{"compound": "trigonal N2TaW", "space_group": "P3m1", "method": "HSE06", "calculated band-gap energy [eV]": 0.00}
{"compound": "rhombohedral Cl6K3Sc", "space_group": "R-3", "system": "+1.6% [0001] uniaxial strain", "method": "PBEsol", "remark": "without LO-TO splitting", "highest phonon wavenumber at q = 0 (without LO–TO splitting) [cm-1]": 283}
{"compound": "orthorhombic Co2Ge4MnRuSc2", "space_group": "C222", "method": "MACE-MPA-0 (machine-learned potential)", "remark": "not the ground state; without LO-TO splitting", "highest phonon wavenumber at q = 0 (without LO–TO splitting) [cm-1]": 297}
{"compound": "H3SBr", "space_group": "R3m", "system": "+3% uniaxial strain along [1-100], other dimensions held", "method": "HSE06+BSE", "lowest direct exciton binding energy [eV]": 0.836, "lowest optically allowed excitonic transition energy [eV]": 4.873, "n at 589 nm including e–h interaction": 2.170}
{"compound": "Y2GeMoO8", "space_group": "I-4", "method": "CHGNet 0.3.0+D3(BJ) (machine-learned potential)", "remark": "without LO-TO splitting", "highest phonon wavenumber at q = 0 (without LO–TO splitting) [cm-1]": 785}
{"compound": "trigonal CrSe4Te2W2", "space_group": "P3m1", "system": "-3.6% strain along [0001], no Poisson relaxation", "method": "GW (G₀W₀@HSE06)", "remark": "not the ground state; doubtful: the differences between the cells may be largely numerical noise or rounding", "calculated band-gap energy [eV]": 0.92}
{"compound": "trigonal Pb2S3Sr", "space_group": "P-3m1", "method": "LDA", "min. optical phonon freq. at Γ (imag. as negative) [cm-1]": 49.75}
{"compound": "Au6Cu", "space_group": "P4/mmm", "method": "HISS+SOC", "electronic DOS in a window of about ±0.2 eV centered on the Fermi energy [states/eV per atom]": 0.222}